Calculated properties

Compound & Space group & System & Theory & Result \\
\hline
barium tantalum oxide (Ba$_2$TaO$_4$) & I4/mmm, tetragonal & at 4 GPa & OFR2 & density of states within about 0.2 eV of the Fermi energy 0.297 states/eV per atom \\
ordered ZnS₀.₂₅Se₀.₂₅Te₀.₅ & P3m1, no. 156 & - & Stillinger-Weber (force field) & volume 24.9 Å^3/atom \\
beta-BaHfO$_8$P$_2$ & - & - & r2SCAN & lowest ω$_{opt}$(Γ) (< 0 if imaginary) -65.02 1/cm; ⟨ε$_∞$⟩ 2.853; polarization-averaged long-wavelength refractive index 1.689; birefringence Δn (n$_e$ − n$_o$) 0.001 \\
C$_2$O$_6$SrZn & R$\bar{3}$, rhombohedral & - & PBEsol & compression modulus 94 GPa \\
Fe2CrCSn & P4/mmm & +3% uniaxial strain along [001] & r2SCAN+rVV10 & density of states within about 0.2 eV of the Fermi energy 0.683 states/eV per atom; spin polarisation of the electronic states near the Fermi level -11.22 %; max. atomic spin moment m$_s$ 2.803 μ_B \\
NbCo5 & F-43m & at 6 GPa & r2SCAN & lowest ω$_{opt}$(Γ) (< 0 if imaginary) 80.86 1/cm \\
GaIn$_3$PSb$_3$ & R3m, rhombohedral & at 1.5 GPa & HSE06 & volume 30.2 Å^3/atom \\
AsIn$_4$P$_2$Sb & P3m1, trigonal & -1% biaxial strain in the (0001) plane & PBEsol & volume 27.8 Å^3/atom \\